Computed values

With PBE0, we obtain for the Sr(Hf) defect in monoclinic hafnia a metastable (-2/-1) thermodynamic transition level above the valence band edge of 1.47 eV.